DFT results

Calculations on the reaction Zr-O + HBr → Zr-Br + H-O of one molecule with one Zr-O bond in glassy Zr2Al2O7 (for one 2.17 Å Zr–O linkage taken as typical, its attacked Zr having 8 bonds to O and its outgoing O having 1 to Al and 2 to Zr, at 97° and 112° to the linkage) with PBE0-D3(BJ) on r2SCAN+rVV10 geometries (remark: a learned potential made the glass) yield a calculated band gap E_g at Γ of the pristine host (no molecule present) of 6.10 eV.
Calculations on the reaction Si-O + H2S → Si-SH + H-O of one molecule with one Si-O bond in glassy HfSiO4 (reaction at Si in 4-fold O coordination, cleaving a representative 1.65 Å bond to O that is linked to 1 Si and 2 Hf at 95° and 127° to the cleaved bond) with PBE0-D3(BJ) on r2SCAN+rVV10 geometries (remark: a learned potential made the glass; the molecule splits at another bond first) yield a calculated Γ–Γ gap of the periodic cell in the product configuration of 6.46 eV.
Calculations on the reaction Ga-O + HBr → Ga-Br + H-O of one molecule with one Ga-O bond in amorphous Ga2O3 (at one 2.01 Å bond picked as typical, with the attacked Ga bonded to 6 O, and the leaving O to 3 Ga at angles of 107° and 131° to the bond) with PBE0-D3(BJ) on r2SCAN+rVV10 geometries (remark: a learned potential made the glass; the molecule falls apart with no barrier) yield a calculated Γ–Γ gap of the periodic cell in the product configuration of 4.53 eV.
With r2SCAN+rVV10, we obtain for the reaction Al-N + NH3 → Al-NH2 + H-N of one molecule with one Al-N bond in amorphous Al3O3N (at one 1.92 Å bond picked as typical, with the attacked Al bonded to 2 O and 2 N, and the leaving N to 4 Al at angles of 100°, 101° and 113° to the bond) (remark: a learned potential made the glass) a calculated band gap E_g at Γ of the pristine host (no molecule present) of 3.76 eV, a calculated supercell band gap at Γ with the unreacted molecule nearby of 3.94 eV, a calculated zone-centre energy gap of the cell at the reaction's saddle point of 3.91 eV and a calculated Γ–Γ gap of the periodic cell in the product configuration of 3.72 eV.
Calculations on the reaction Al-O + HF → Al-F + H-O of one molecule with one Al-O bond in glassy MgAl2O4 (at a single typical bond 1.77 Å long, where the attacked aluminum has 4 Al–O bonds and the leaving oxygen has 1 O–Al and 3 O–Mg bonds, the reacting one at 104°, 115° and 128° to the others) with PBE0-D3(BJ) on r2SCAN+rVV10 geometries (remark: a learned potential made the glass) yield a calculated band gap E_g at Γ of the pristine host (no molecule present) of 6.06 eV.
Calculations on the reaction Si-O + H2S → Si-SH + H-O of one molecule with one Si-O bond in amorphous Si-O-C network in which 9% of the atoms are C and none are H (model stoichiometry Si42C10O64) (at one Si–O–Si linkage of 125°, 1.68 Å breaking bond selected for a low-energy saddle point, target Si bonded to 3 O and 1 C, leaving O to 2 Si) with PBE0-D3(BJ) on r2SCAN+rVV10 geometries (remark: the glass is a bond-switching model) yield a calculated band gap E_g at Γ of the pristine host (no molecule present) of 7.16 eV, a calculated supercell band gap at Γ with the unreacted molecule nearby of 5.87 eV, a calculated zone-centre energy gap of the cell at the reaction's saddle point of 6.79 eV and a calculated Γ–Γ gap of the periodic cell in the product configuration of 6.99 eV.
Calculations on the reaction La-O + CH3OH → La-OCH3 + H-O of one molecule with one La-O bond in amorphous LaAlO3 (at one 2.37 Å bond picked for a low product, with the attacked La bonded to 6 O, and the leaving O to 4 La at angles of 96°, 115° and 138° to the bond) with PBE0-D3(BJ) on r2SCAN+rVV10 geometries (remark: a learned potential made the glass) yield a calculated band gap E_g at Γ of the pristine host (no molecule present) of 6.04 eV.
With PBE0-D3(BJ) on r2SCAN+rVV10 geometries, we obtain for the reaction P-O + CH3OH → P-OCH3 + H-O of one molecule with one P-O bond in Si28B6P4O75 glass (a borophosphosilicate with Si, B and P in the atomic proportions 14:3:2) (for cleavage of an individual 1.56 Å P–O bond chosen for a low-lying transition state, target P bearing 4 O, departing O shared by 1 P and 1 Si, bridging angle 147°) (remark: the glass is a bond-switching model) a calculated band gap E_g at Γ of the pristine host (no molecule present) of 7.63 eV, a calculated supercell band gap at Γ with the unreacted molecule nearby of 7.18 eV and a calculated Γ–Γ gap of the periodic cell in the product configuration of 7.67 eV.
With PBE0-D3(BJ) on r2SCAN+rVV10 geometries, we obtain for the reaction Ca-O + HF → Ca-F + H-O of one molecule with one Ca-O bond in glassy CaMgSi2O6 (one 2.36 Å bond taken as typical, Ca (attacked, 6 O neighbours) and O (leaving, 1 Si, 1 Mg and 1 Ca neighbours at 104° and 129° to the bond)) (remark: a learned potential made the glass) a calculated band gap E_g at Γ of the pristine host (no molecule present) of 6.39 eV and a calculated supercell band gap at Γ with the unreacted molecule nearby of 6.49 eV.
With PBE0-D3(BJ) on r2SCAN+rVV10 geometries, we obtain for the reaction Si-H + H2S → Si-SH + H2 of one molecule with one Si-H bond in hydrogenated a-SiC containing 42 atom % H (Si40C44H60 supercell) (attacked site SiH_1C_1Si_2, representative 1.48 Å bond, leaving H bound to 1 Si) (remark: the glass is a bond-switching model) a calculated band gap E_g at Γ of the pristine host (no molecule present) of 4.57 eV, a calculated supercell band gap at Γ with the unreacted molecule nearby of 4.57 eV, a calculated zone-centre energy gap of the cell at the reaction's saddle point of 2.63 eV and a calculated Γ–Γ gap of the periodic cell in the product configuration of 4.36 eV.
Calculations on the reaction Si-O + HCl → Si-Cl + H-O of one molecule with one Si-O bond in glassy La2Si2O7 (reaction at Si in 4-fold O coordination, cleaving a representative 1.69 Å bond to O that is linked to 2 Si and 1 La at 90° and 135° to the cleaved bond) with r2SCAN+rVV10 (remark: a learned potential made the glass; the highest of 3 saddles; leaves out any barrier to the bond's final parting) yield a calculated zone-centre energy gap of the cell at the reaction's saddle point of 4.03 eV.
Calculations on the reaction Ge-Se + NH3 → Ge-NH2 + H-Se of one molecule with one Ge-Se bond in glassy GeSe2 (for cleavage of one 2.4 Å bond selected for a low transition-state energy, where the attacked Ge has 4 Se neighbors and the departing Se has 2 Ge neighbors, with an Ge–Se–Ge angle of 79°) with PBE0-D3(BJ) on r2SCAN+rVV10 geometries (remark: a learned potential made the glass; a higher saddle may lie on the way) yield a calculated zone-centre energy gap of the cell at the reaction's saddle point of 2.39 eV.
With PBE0-D3(BJ) on r2SCAN+rVV10 geometries, we obtain for the reaction Si-Si + H2S → Si-SH + H-Si of one molecule with one Si-Si bond in a-Si:H (10% H, H12Si108 cell) (at one 2.45 Å bond picked for a low product, with the attacked Si bonded to 1 H and 3 Si, and the leaving Si to 4 Si at angles of 109°, 119° and 122° to the bond) (remark: a learned potential made the glass) a calculated band gap E_g at Γ of the pristine host (no molecule present) of 2.33 eV, a calculated supercell band gap at Γ with the unreacted molecule nearby of 2.34 eV, a calculated zone-centre energy gap of the cell at the reaction's saddle point of 2.30 eV and a calculated Γ–Γ gap of the periodic cell in the product configuration of 2.35 eV.
With PBE0-D3(BJ) on r2SCAN+rVV10 geometries, we obtain for the reaction Si-O + HF → Si-F + H-O of one molecule with one Si-O bond in glassy Y2Si2O7 (a single typical 1.64 Å bond between the attacked Si (bound to 4 O) and the leaving O (bound to 2 Si, bond angle 134°)) (remark: a learned potential made the glass) a calculated band gap E_g at Γ of the pristine host (no molecule present) of 6.87 eV, a calculated supercell band gap at Γ with the unreacted molecule nearby of 6.88 eV and a calculated Γ–Γ gap of the periodic cell in the product configuration of 6.82 eV.
With PBE0-D3(BJ) on r2SCAN+rVV10 geometries, we obtain for the reaction Ge-S + H2S → Ge-SH + H-S of one molecule with one Ge-S bond in amorphous GeS2 (at one 2.22 Å bond picked as typical, with the attacked Ge bonded to 4 S, and the leaving S to 2 Ge at an angle of 106° to the bond) (remark: a learned potential made the glass) a calculated band gap E_g at Γ of the pristine host (no molecule present) of 3.00 eV, a calculated supercell band gap at Γ with the unreacted molecule nearby of 3.05 eV, a calculated zone-centre energy gap of the cell at the reaction's saddle point of 2.91 eV and a calculated Γ–Γ gap of the periodic cell in the product configuration of 3.03 eV.
Calculations on the reaction Hf-O + H2 → Hf-H + H-O of one molecule with one Hf-O bond in glassy HfAl2O5 (for cleavage of one 1.93 Å bond selected for a low transition-state energy, where the attacked Hf has 7 O neighbors and the departing O has 2 Hf neighbors, with an Hf–O–Hf angle of 150°) with PBE0-D3(BJ) on r2SCAN+rVV10 geometries (remark: a learned potential made the glass) yield a calculated band gap E_g at Γ of the pristine host (no molecule present) of 6.57 eV and a calculated supercell band gap at Γ with the unreacted molecule nearby of 6.53 eV.
With PBE0-D3(BJ) on r2SCAN+rVV10 geometries, we obtain for the reaction Si-N + HBr → Si-Br + H-N of one molecule with one Si-N bond in amorphous Si4O5N2 (at one 1.75 Å bond picked for a low transition state, with the attacked Si bonded to 2 O and 2 N, and the leaving N to 3 Si at angles of 115° and 129° to the bond) (remark: a learned potential made the glass; the attacked bond doesn't fully break) a calculated zone-centre energy gap of the cell at the reaction's saddle point of 5.69 eV and a calculated Γ–Γ gap of the periodic cell in the product configuration of 6.07 eV.
Calculations on the reaction Si-N + CH3OH → Si-OCH3 + H-N of one molecule with one Si-N bond in glassy Si2N2O (for one representative 1.72 Å Si–N bond, attacked Si coordinated by 4 N, leaving N by 3 Si, at 118° and 128° to the breaking bond) with PBE0-D3(BJ) on r2SCAN+rVV10 geometries (remark: a learned potential made the glass) yield a calculated band gap E_g at Γ of the pristine host (no molecule present) of 4.96 eV and a calculated supercell band gap at Γ with the unreacted molecule nearby of 5.16 eV.
With r2SCAN+rVV10, we obtain for the reaction Si-H + HCl → Si-Cl + H2 of one molecule with one Si-H bond in hydrogenated amorphous SiCN with 21 atomic percent hydrogen (simulated as Si46N32C26H28) (at one 1.49 Å bond picked for a low transition state and for a low product, with the attacked Si bonded to 1 H, 2 N and 1 C, and the leaving H to 1 Si) (remark: the glass is a bond-switching model; this glass's gap and easiest reactions may be those of defects) a calculated band gap E_g at Γ of the pristine host (no molecule present) of 3.06 eV, a calculated supercell band gap at Γ with the unreacted molecule nearby of 3.07 eV, a calculated zone-centre energy gap of the cell at the reaction's saddle point of 3.03 eV and a calculated Γ–Γ gap of the periodic cell in the product configuration of 3.05 eV.
With PBE0-D3(BJ) on r2SCAN+rVV10 geometries, we obtain for the reaction Al-O + H2 → Al-H + H-O of one molecule with one Al-O bond in glassy Al2SiO5 (at one Al–O–Al bridge of 126° chosen for a low-energy transition state and product, scissile bond 1.7 Å, 4 O around the attacked Al, 2 Al around the leaving O) (remark: a learned potential made the glass) a calculated band gap E_g at Γ of the pristine host (no molecule present) of 6.47 eV and a calculated supercell band gap at Γ with the unreacted molecule nearby of 6.58 eV.
With PBE0-D3(BJ) on r2SCAN+rVV10 geometries, we obtain for the reaction Si-CH3 + HBr → Si-Br + CH4 of one molecule with one Si-CH3 bond in carbon-doped oxide (SiCOH) with one CH3 per Si (amorphous Si22C22O33H66 model) (d(Si–C) = 1.84 Å for a single typical bond, Si–O = 1.62, 1.63, 1.63 Å and Si–C = 1.84 Å at the attacked Si, leaving C bound to 3 H and 1 Si at 111°, 111°, 111° to the bond) (remark: the glass is a bond-switching model) a calculated band gap E_g at Γ of the pristine host (no molecule present) of 7.65 eV, a calculated supercell band gap at Γ with the unreacted molecule nearby of 7.61 eV, a calculated zone-centre energy gap of the cell at the reaction's saddle point of 5.80 eV and a calculated Γ–Γ gap of the periodic cell in the product configuration of 7.65 eV.
With r2SCAN+rVV10, we obtain for the reaction Si-CH3 + CH3OH → Si-OCH3 + CH4 of one molecule with one Si-CH3 bond in organosilicate glass (SiCOH) with one methyl group to three Si (modelled as Si30C10O55H30) (at one 1.83 Å bond picked for a low transition state, with the attacked Si bonded to 3 O and 1 C, and the leaving C to 3 H and 1 Si at angles of 108°, 112° and 113° to the bond) (remark: the glass is a bond-switching model) a calculated band gap E_g at Γ of the pristine host (no molecule present) of 6.16 eV, a calculated supercell band gap at Γ with the unreacted molecule nearby of 5.07 eV, a calculated zone-centre energy gap of the cell at the reaction's saddle point of 5.43 eV and a calculated Γ–Γ gap of the periodic cell in the product configuration of 5.81 eV.
With PBE0-D3(BJ) on r2SCAN+rVV10 geometries, we obtain for the reaction La-O + HBr → La-Br + H-O of one molecule with one La-O bond in glassy La2O3 (one typical site: 2.48 Å bond, attacked La with 7 O neighbors, leaving O with 4 La neighbors, angles to the bond 93°, 98° and 103°) (remark: a learned potential made the glass; the molecule falls apart with no barrier; the attacked bond doesn't fully break) a calculated Γ–Γ gap of the periodic cell in the product configuration of 5.47 eV.
Calculations on the reaction Zn-O + H2 → Zn-H + H-O of one molecule with one Zn-O bond in amorphous Zn2SiO4 (at one 3.36 Å bond picked for a low transition state, with the attacked Zn bonded to 3 O, and the leaving O to 1 Si and 2 Zn at angles of 65°, 113° and 139° to the bond) with PBE0-D3(BJ) on r2SCAN+rVV10 geometries (remark: a learned potential made the glass) yield a calculated band gap E_g at Γ of the pristine host (no molecule present) of 4.80 eV and a calculated supercell band gap at Γ with the unreacted molecule nearby of 4.88 eV.